{"compound": "ZrSnO4", "space_group": "Cmmm", "system": "temperature: 300", "method": "Boltzmann equation in PET-MAD, on a structure that the potential relaxed and DFT didn't", "coherence fraction κC/κL at room temperature (MLIP, BTE) [%]": 0.98, "relative contribution of four-phonon processes to the scattering of heat-carrying modes at room temperature, from the Boltzmann transport equation with a machine-learned potential [%]": 4.0, "MFP below which phonons contribute 50% of κ_lat at room temperature (ML potential, BTE) [nm]": 53.9, "lattice contribution to the a-axis thermal conductivity at room temperature (MLFF + BTE) [W/(m·K)]": 25.49, "bb component of the lattice thermal conductivity tensor at room temperature (BTE with MLIP force constants) [W/(m·K)]": 23.31, "phonon thermal conductivity along the c axis at room temperature from the BTE with an ML potential [W/(m·K)]": 38.08}
{"compound": "orthorhombic GeSe", "space_group": "Cmc2₁", "method": "r²SCAN+rVV10", "calculated density [g/cm^3]": 5.51, "E_compound − E_competing phases [meV/atom]": 62, "cohesive energy [eV/atom]": 3.56, "experiment": "GeSe (Pnma): cohesive energy 642 kJ/mol, or 3.33 eV per atom (heats of formation); GeSe (orthorhombic, Pnma): density 5.52 g/cm³"}
{"compound": "trigonal SbTe₂", "space_group": "P3̄m1", "method": "r²SCAN+rVV10", "calculated density [g/cm^3]": 6.56, "E_compound − E_competing phases [meV/atom]": 64, "cohesive energy [eV/atom]": 2.64, "density of states at the Fermi level [per eV per atom]": 0.68}
{"compound": "rhombohedral Mn₄AlSi₃", "space_group": "R3", "system": "(022̄1) face", "method": "DFT (r2SCAN)", "specific surface energy [J m⁻²]": 1.93}